DFT results

ScGe₂SbTe₅ (space group No. 156) was studied in DFT (LDA), where its hole effective mass (harmonic mean over directions) equals 0.137 m₀. rock-salt ZrN (space group No. 225) was studied in MS2, where its DOS within ~0.2 eV of EF equals 0.327 states/eV per atom and its average Fermi velocity equals 10.32 10⁵ m/s. Within DFT-PBE, rock-salt FeO (initial symmetry I4/mmm) is found to have a magnetic moment of 2.00 μ_B/atom. Within PET-OMat-S (machine-learned potential), ordered Cd₀.₅Zn₀.₅S₀.₅Se₀.₅ (space group No. 8) is found to have a volume per atom of 24.8 Å³ per atom. cubic perovskite PbSnO₃ (pressurized to 6 GPa) was studied in DFT-PBEsol (remark: without LO-TO splitting), where its highest Γ-point phonon frequency equals 728 cm⁻¹. BaZrO2Se (space group P4/mmm) (at 2.5 GPa) was studied in DFT-PBEsol, where its lowest q = 0 optical phonon frequency ν_opt (minus sign if imaginary) equals -125.4 cm⁻¹. Within vdW-DF-cx, YLuO₃ (space group No. 140) is found to have a heat of formation of -3.53 eV atom⁻¹. InAgSi₂O₆ (space group No. 121) was studied in DFT-PBE, where its heat of formation equals -1.65 eV atom⁻¹.